First-principles data

At the r2SCAN meta-GGA level, Sc5PtGa4 (space group P4/mmm) shows a resistivity times mean free path along worst axis of 43.3 ×10⁻¹⁶ Ω m².
At the r2SCAN meta-GGA level, CoNi3Si2 (space group Ibam) shows a resistivity times mean free path along worst axis of 15.8 ×10⁻¹⁶ Ω m².
According to r2SCAN meta-GGA, Rh6Ge2Si (space group P-62m) has a resistivity times mean free path along worst axis of 26.1 ×10⁻¹⁶ Ω m².
At the r2SCAN meta-GGA level, SrLa2Mg3 (space group P4/mmm) shows a resistivity times mean free path along worst axis of 28.8 ×10⁻¹⁶ Ω m².